DFT results

compound & symmetry & system & theory & remark & result \\
\hline
bixbyite In$_2$O$_3$ & - & N$_{O}$-Si$_{In}$, charge +3, spin 1/2, on the In site with 6 O at a mean 2.19 Å, about C1 symmetry, nucleus: In with 5 O at 2.12 to 2.15 Å, 3.0 Å from the atom with the most spin & PBEsol on HSE06 geometries & - & quadrupolar coupling constant C$_Q$ of ¹¹⁵In 231 MHz; Voronoi atomic spin population ρ 0.002 electrons \\
V-substituted 2H-MoS$_2$ (P63/mmc, 2% of Mo replaced, N_V = 3.7×10²⁰ cm⁻³) & - & layered bulk crystal, periodic neutral dopants, pristine r2SCAN+rVV10 cell, no SOC & r²SCAN on r²SCAN+rVV10 geometries & not checked against measurements & E$_V$ − E$_F$ (undoped host with the same number of holes in jellium) 0.240 eV \\
otherwise hydrogen-terminated 4H-SiC(0001) surface with steps one bilayer high & - & reaction SiF4(g) → SiF3* + F* (dissociative adsorption) at two neighbouring atoms of a step's edge (bare C and bare C), 2.62 nm² slab cell & transition-state theory on r²SCAN+rVV10 & this method missed its lab check on barriers; a barrierless path may exist; a spin crossing wasn't calculated & log10 of the number of barrier crossings per second per free site from the gas at 1 Torr, 1100 °C -1.9; log10 of the number of barrier crossings per second per free site from the gas at 1 Torr, 1350 °C -1.1; log10 of the number of barrier crossings per second per free site from the gas at 1 Torr, 1600 °C -0.5 \\
Rh$_2$Si & No. 62 & - & RPBE & not checked against measurements & ballistic-limit conductance per cross-sectional area, current crossing the (111) plane 0.511 ×10¹⁵ S/m²; direction-averaged specific Sharvin conductance 0.535 ×10¹⁵ S/m² \\
substitutional hydrogen defect (H_O) in a junction of orthorhombic Hf$_{0.5}$Zr$_{0.5}$O$_2$ between two W(001) slabs & - & d = 1.9 Å from the electrode's outermost plane, interface 1, 2 Hf + 1 W coordination, 7.5×10¹³ cm^-2 & DFT-PBEsol & one site in one model & defect-induced gain in Bader electrons of the electrode 0.32; Bader effective charge of the H atom (negative = electrons gained) -0.60 e \\
non-crystalline Al$_2$O$_3$ with 7.2 surface OH groups per square nanometer & - & reaction O-H* + Mo(NMe2)4 → O-Mo(NMe2)3* + HNMe2 (Mo(NMe2)4 = tetrakis(dimethylamido)molybdenum) at a full inhibitor layer of aniline (bound by aniline + OH* → C6H6N* + H2O; 4.5 per nm²), 1.11 nm² supercell, gas pressure 10 Pa & transition-state theory on rev-vdW-DF2//r²SCAN+rVV10 & not checked against measurements; from a constrained structure, not a true saddle; its electronic state is in doubt; one patch of a glass that a learned potential made; other bonds change too; the slab has a lower form; with estimated vibrations & log10 of the rate constant from the adsorbed state in s⁻¹ at 250 °C -99.4 \\
gaseous BF3(OH2) & - & name: aquatrifluoroboron & ωB97M-V//ωB97X-D3(BJ) & not checked against measurements & IE_ad (cation made up of loosely associated fragments) 12.12 eV; adiabatic electron affinity EA_ad (anion fragments into a weakly bound complex) 0.06 eV \\
non-crystalline SiO$_2$ with 4.1 surface OH groups per square nanometer & - & reaction C6H4N3* + H* → benzotriazole at a full inhibitor layer of benzotriazole (bound by benzotriazole + OH* → C6H4N3* + H2O; 2.1 per nm²), lateral cell area: 1.45 nm² & rev-vdW-DF2//r²SCAN+rVV10 & r2SCAN+rVV10 missed its lab check on layers' densities and losses; one patch of a glass that a learned potential made; the slab has a lower form & ΔE$_r$ (products adsorbed on the surface) 1.77 eV; energy of reaction to the separated products 2.63 eV; E$_{des}$ of the gaseous product 0.86 eV \\